Calculated properties

r2SCAN predicts that ScZr₃C₂Te₂ (P3m1) has an electron occupation of the 5p subshell per tellurium atom of 4.4 and a Te 5p-band center vs. EF (occupied states) of -3.81 eV.